Calculations on tetragonal LuThBi (I4/mmm, tetragonal) with r²SCAN+rVV10 yield a total magnetic moment per atom of 0.00 μ_B/atom.
With r²SCAN+rVV10, we obtain for cubic double perovskite Ba2YBiO6 (remark: the crystal is unstable) a ΔE for O2 release of 4.18 eV per molecule.
Calculations on hexagonal Th7Al3 (P63mc, hexagonal) (non-spin-polarized) with r2SCAN yield an E_form of -0.11 eV atom⁻¹.
With r²SCAN+U, we obtain for orthorhombic NiPt3O6 (Cmmm, orthorhombic) a density of 11.01 g/cm³ and a signed distance to the hull of all other phases (positive above) of -21 meV/atom.
With r2SCAN, we obtain for cubic Rb2MnGeCl6 (Fm-3m, cubic) a cell volume per atom of 27.2 Å3/atom.
Calculations on tetragonal NaGaH4 (I-42m, tetragonal) with HSE06 yield a calculated minimum direct energy gap of 6.45 eV.
With r²SCAN+rVV10, we obtain for tetragonal Cs4Br2ClF (I4/mmm, tetragonal) a cell volume per atom of 34.0 Å3/atom.
Calculations on rhombohedral TlSbF6 (R-3, rhombohedral) with r2SCAN yield a density of 5.66 g/cm³, a signed distance to the hull of all other phases (positive above) of -169 meV/atom and an E_coh of 3.71 eV atom⁻¹.